Computed values

molybdenum (Im-3m, #229), step running along the [1-10] direction on the (110) facet, unreconstructed, one layer high
functional: LDA on rescaled PBEsol geometries
remark: the same calculation in r2SCAN+rVV10 missed its lab check
step energy ratio β/β_[1-11] (per unit length): 1.11
isolated-ledge energy per unit length extrapolated from vicinal surfaces with 4.7–14.1 Å wide terraces: 189.9 meV/Å